DFT results

Sc$_3$FeO (space group Pm-3m), (111) biaxial strain, ε$_∥$ = -1.5%, ε$_⊥$ = 0; PET-OMat-S (machine-learned potential); E$_{strained}$ − E$_{unstrained}$ 5.975 meV/atom; mean in-plane stress σ$_∥$ (positive = tensile) -3.685 GPa
Ge6SSeTe4 (space group P3m1), -1% (0001) biaxial strain; rVV10; E$_{strained}$ − E$_{unstrained}$ 1.417 meV/atom; mean in-plane stress σ$_∥$ (positive = tensile) -0.836 GPa
Hg2Zn3Se4Te (space group R3m), -1% biaxial strain in the (0001) plane; Hartree-Fock; E$_{strained}$ − E$_{unstrained}$ 1.845 meV/atom; mean in-plane stress σ$_∥$ (positive = tensile) -1.041 GPa
Ga$_3$AlN$_4$ (space group I-42m), under uniaxial strain of -4.5% in the [001] direction; GGA-PBEsol; E$_{strained}$ − E$_{unstrained}$ 11.09 meV/atom; σ (uniaxial, tension positive) -6.542 GPa
WRuCoNi (space group Pmmm), +3% (001) biaxial strain; PET-OMat-S (machine-learned potential); E$_{strained}$ − E$_{unstrained}$ 27.82 meV/atom; mean in-plane stress σ$_∥$ (positive = tensile) 10.94 GPa
β-Si3N4 (space group P63/m), -1.5% uniaxial strain along [11-20]; MS1; E$_{strained}$ − E$_{unstrained}$ 2.722 meV/atom; σ (uniaxial, tension positive) -4.963 GPa
cubic ceria, -1% (001) biaxial strain; GGA-PBEsol; E$_{strained}$ − E$_{unstrained}$ 3.663 meV/atom; mean in-plane stress σ$_∥$ (positive = tensile) -4.124 GPa
wurtzite gallium nitride, under uniaxial strain of -1.2% in the [1-100] direction; GGA-PBEsol; E$_{strained}$ − E$_{unstrained}$ 1.504 meV/atom; σ (uniaxial, tension positive) -3.485 GPa
wurtzite CdS (space group P63mc), +3% uniaxial strain along [0001]; r2SCAN+D3(BJ); E$_{strained}$ − E$_{unstrained}$ 4.487 meV/atom; σ (uniaxial, tension positive) 2.010 GPa
CdGeAsSb (space group Cc), -1% biaxial strain in the (100) plane; r²SCAN; E$_{strained}$ − E$_{unstrained}$ 1.873 meV/atom; mean in-plane stress σ$_∥$ (positive = tensile) -1.078 GPa
MgBiO$_3$ (space group R-3), +2% (10-10) biaxial strain; r²SCAN; E$_{strained}$ − E$_{unstrained}$ 8.051 meV/atom; mean in-plane stress σ$_∥$ (positive = tensile) 4.693 GPa
Hg$_6$ZnS$_2$Se$_5$ (space group R3m), under +2.25% shear between [0001] and [1-100]; PET-MAD-S 1.6 (machine-learned potential); E$_{strained}$ − E$_{unstrained}$ 0.575 meV/atom; τ 0.294 GPa
GeC (space group R-3m), -1.5% biaxial strain in the (0001) plane; SCAN+rVV10; E$_{strained}$ − E$_{unstrained}$ 8.331 meV/atom; mean in-plane stress σ$_∥$ (positive = tensile) -7.621 GPa
MgHg3S2Te2 (space group R3m), +2% biaxial strain in the (0001) plane, other dimensions held; PBEsol+D3(BJ); E$_{strained}$ − E$_{unstrained}$ 7.387 meV/atom; mean in-plane stress σ$_∥$ (positive = tensile) 2.072 GPa
monoclinic aluminum niobate (space group C2/m), under uniaxial strain of +1.5% in the [010] direction; GGA-PBEsol; E$_{strained}$ − E$_{unstrained}$ 2.218 meV/atom; σ (uniaxial, tension positive) 4.010 GPa
K$_2$Na$_2$MgZn$_3$P$_4$ (space group Fmm2), under uniaxial strain of +3% in the [100] direction; r²SCAN; E$_{strained}$ − E$_{unstrained}$ 4.433 meV/atom; σ (uniaxial, tension positive) 2.116 GPa